Calculated properties

Li$_{2}$AgFeF$_{6}$ (R3), element: Fe by PBEsol+U+V (U and V by linear response) => largest moment of an atom by PBEsol+U+V 3.96 μB